1. Gd3Y5O12 (P1): DFT (r2SCAN) theoretical density 6.04 g/cc, energy relative to competing phases 1 meV per atom, crystal binding energy relative to isolated atoms 7.15 eV atom⁻¹
2. Sr3Sc2N4 (C2/c, #15): DFT (r2SCAN) theoretical density 4.29 g/cc, energy relative to competing phases 95 meV per atom, crystal binding energy relative to isolated atoms 4.87 eV atom⁻¹
3. Hf2ON2 (Pnma, #62): DFT (r2SCAN) theoretical density 12.13 g/cc, energy relative to competing phases 113 meV per atom, crystal binding energy relative to isolated atoms 7.39 eV atom⁻¹
4. Bi4MgO9 (P2/c, #13): DFT (r2SCAN) theoretical density 8.38 g/cc, energy relative to competing phases 68 meV per atom, crystal binding energy relative to isolated atoms 3.90 eV atom⁻¹
5. Ba2CuTa3O10 (P4/mmm, #123): DFT (r2SCAN) theoretical density 6.81 g/cc, energy relative to competing phases 80 meV per atom, crystal binding energy relative to isolated atoms 6.72 eV atom⁻¹
6. SiO2 (C2/m, #12): DFT (r2SCAN) theoretical density 1.68 g/cc, energy relative to competing phases 20 meV per atom, crystal binding energy relative to isolated atoms 6.45 eV atom⁻¹; vs experiment: SiO2 (amorphous, fused quartz): density 2200 kg/m³, or 2.2 g/cm³ (298 K); SiO2 (amorphous, silica glass): cohesive energy 6.42 eV per atom (mean atomisation enthalpy)
7. Be2GeSiAs4 (P21, #4): r2SCAN+rVV10 theoretical density 4.53 g/cc, crystal binding energy relative to isolated atoms 3.87 eV atom⁻¹
8. BaYPt4 (R-3m, #166): DFT (r2SCAN) theoretical density 13.91 g/cc, energy relative to competing phases 30 meV per atom, crystal binding energy relative to isolated atoms 5.81 eV atom⁻¹, total density of states (TDOS) at E_F 0.56 per eV per atom